Simulation summary

HSE06 hybrid DFT gives Li$_{3}$Mg$_{2}$O$_{6}$Pd [#12] a calculated band-gap energy of 0.00 eV.
r2SCAN+rVV10 predicts that I$_{3}$P$_{11}$ [#8] has a calculated band-gap energy of 1.08 eV.
HSE06 hybrid DFT predicts that PtTe$_{5}$ [#65] has a calculated band-gap energy of 0.00 eV.
HSE06 hybrid DFT predicts that Co$_{2}$O$_{3}$Rb$_{2}$ [#62] has a calculated band-gap energy of 2.79 eV.
r2SCAN+rVV10 predicts that At$_{2}$Cl$_{3}$Rb$_{6}$ [#12] has a calculated band-gap energy of 0.00 eV.
r2SCAN meta-GGA predicts that Ca$_{4}$IrMg [#15] has a calculated band-gap energy of 0.00 eV.
HSE06 hybrid DFT gives C$_{10}$H$_{10}$S$_{8}$ [#2] a calculated band-gap energy of 2.63 eV.
HSE06 hybrid DFT predicts that As$_{2}$Ca$_{2}$Mn [#36] has a calculated band-gap energy of 1.76 eV.
r2SCAN meta-GGA gives La2GaSi2 [C2/m] a calculated band-gap energy of 0.00 eV.
HSE06 hybrid DFT gives Au$_{2}$FePd$_{6}$ [#12] a calculated band-gap energy of 0.00 eV.
HSE06 hybrid DFT gives AcS$_{3}$Si [#14] a calculated band-gap energy of 3.65 eV.
HSE06 hybrid DFT gives RbMoF₆ (rubidium molybdenum fluoride) [Immm] a calculated band-gap energy of 2.23 eV.
HSE06 hybrid DFT predicts that GaInLa$_{2}$Te$_{5}$ [#36] has a calculated band-gap energy of 0.00 eV.
r2SCAN meta-GGA predicts that Y4CuAg3 [P4/mmm] has a calculated band-gap energy of 0.00 eV.
HSE06 hybrid DFT gives MgO$_{10}$V$_{4}$ [#38] a calculated band-gap energy of 1.91 eV.
HSE06 hybrid DFT gives Br$_{6}$CeTl$_{3}$ [#14] a calculated band-gap energy of 4.34 eV.